Q: What does HSE06 give for monoclinic Zn6Cu12Ge5TeSe24 (C2, #5)?
A: The theoretical density is 5.45 g/cc.

Task: estimate the r2SCAN+rVV10 result for Sr2BeSb2 (Pmmn).
Answer: theoretical density 4.71 g/cc, ΔE vs. competing phases 35 meV atom⁻¹ and cohesion energy 3.56 eV/atom

Task: estimate the r²SCAN result for cubic Os4Th3Si4 (I-43m, #217).
Answer: theoretical density 12.30 g/cc, ΔE vs. competing phases 69 meV atom⁻¹, cohesion energy 6.98 eV/atom and DOS at the Fermi level 0.15 per eV per atom

Task: estimate the r²SCAN result for Li3Ti3Mo4Si4N16 (P3m1).
Answer: theoretical density 4.88 g/cc, ΔE vs. competing phases 93 meV atom⁻¹, cohesion energy 5.65 eV/atom and DOS at the Fermi level 0.15 per eV per atom

Q: What does r2SCAN+rVV10 give for orthorhombic Mg3Li3SbAs2 (Imm2, #44)?
A: The theoretical density is 3.23 g/cc, the ΔE vs. competing phases is 14 meV atom⁻¹ and the cohesion energy is 2.94 eV/atom.

Task: estimate the r2SCAN+rVV10 result for monoclinic W3ZrSr2Ba2O6N6 (C2, #5).
Answer: theoretical density 7.87 g/cc, ΔE vs. competing phases 11 meV atom⁻¹ and cohesion energy 6.42 eV/atom

Task: estimate the r2SCAN+rVV10 result for Na2TlPt3Ir3B7N7Te12 (P3).
Answer: theoretical density 7.11 g/cc, ΔE vs. competing phases 83 meV atom⁻¹ and cohesion energy 5.17 eV/atom

Task: estimate the r²SCAN result for ScAlSe3 (C2/m).
Answer: theoretical density 4.20 g/cc, ΔE vs. competing phases 58 meV atom⁻¹ and cohesion energy 4.49 eV/atom